{"compound": "AlTiLaGe2", "space_group": "I-4m2, #119", "system": "(1 0 0) facet, d_slab = 4.1 Å", "method": "PBEsol+DMFT", "largest lasting moment of a d shell in the paramagnet [μB]": 0.232, "largest instantaneous moment of a d shell [μB]": 1.647}
{"compound": "SnMgBaAs2", "space_group": "Cmc21, #36", "system": "(1 0 0) facet, d_slab = 6.8 Å", "method": "HSE06 hybrid DFT", "remark": "doubtful: it includes the strain energy of another functional's geometry", "surface energy [J/m²]": 0.59}
{"compound": "Sn4AgIr3Sr2", "space_group": "P-4m2, #115", "system": "Cd dopant on an Ag site, 1 in every 4 substituted", "method": "GGA-PBEsol", "substitution energy [eV]": 0.25}
{"compound": "AlIr2Mg2", "space_group": "Immm, #71", "method": "optPBE-vdW", "volume [Å³ per atom]": 17.2}
{"compound": "CuMgCa", "space_group": "Pbcm, #57", "method": "r2SCAN meta-GGA", "density of states within about 0.4 eV of the Fermi level [states/eV per atom]": 0.481}
{"compound": "Al (aluminum)", "space_group": "R-3m, #166", "system": "(10-10) facet, d_slab = 10.7 Å", "method": "r2SCAN meta-GGA", "surface energy [J/m²]": 1.02, "lab value": "Al (Fm-3m): mean surface energy = 0.98 J/m²"}
{"compound": "SnCuRhTi", "space_group": "F-43m, #216", "system": "(1 1 0) facet, d_slab = 8.8 Å", "method": "r2SCAN meta-GGA", "work function [eV]": 4.43}
{"compound": "Y6C2NTe3", "system": "(010) film, about 11 Å thick ({11-20} on the underlying hexagonal axes), with Se for the outermost Te", "method": "HSE06 hybrid DFT", "theoretical band gap [eV]": 0.00}
{"compound": "Y6In5Ga", "space_group": "C2/m", "system": "neutral Y-on-In antisite (site 2 of 3), 36-atom cell", "method": "r²SCAN+SOC", "density of states within about 0.4 eV of the Fermi level [states/eV per atom]": 0.654}
{"compound": "Rh6Mn2B", "space_group": "Fm-3m, #225", "system": "(1 1 1) facet, d_slab = 17.9 Å", "method": "GGA-PBEsol", "surface energy [J/m²]": 2.37}
{"compound": "wolframite indium niobate", "system": "Cd dopant on an In site, 1 in every 4 substituted", "method": "DFT-LDA", "remark": "doubtful: it includes the strain energy of another functional's geometry", "substitution energy [eV]": 3.29}
{"compound": "Cu2Ni5", "space_group": "C2/m, #12", "method": "GGA-PBEsol", "theoretical band gap [eV]": 0.00}